Calculated properties

Compound & Case & Theory & Remark & Anharmonic wavenumber ν̃_anh (Morse approximation) [1/cm] \\
\hline
β-Si3N4(0001) with 6.0 NH2 and 6.0 NH per nm² & band of the N-H stretch of weakly hydrogen-bonded NH bonded to two Si (2 modes per cell) at the reacting site before the step Mo(CO)6 → Mo(CO)5* + CO, 1.5 nm² cell & r2SCAN+rVV10 & such values missed their lab check in r2SCAN+rVV10; rough for a hydrogen-bonded group & 3222 \\
AlN(0001) surface with 75% of the surface Al sites terminated by OH and 25% by H₂O & band of the O-H stretch of hydrogen-bonded OH2 bonded to Al (the 4th highest in wavenumber of 6 such; one mode per cell), 1.0 nm² per periodic cell & r2SCAN+rVV10 & the slab has an unscreened polarization field; noisy force constants; rough for a hydrogen-bonded group & 2461 \\
α-cristobalite SiO2(101) with 4.9 single silanols per nm² & band of the O-H stretch of weakly hydrogen-bonded OH bonded to Si (one mode per cell) at the reacting site after the step O-HfCl3* + N2H4 → O-HfCl2(NHNH2)* + HCl (earlier: HfCl4 binds at O-H and loses Cl as HCl), 1.6 nm² cell & r2SCAN+rVV10 & such values missed their lab check in r2SCAN+rVV10; the product may have lower forms; rough for a hydrogen-bonded group & 3540 \\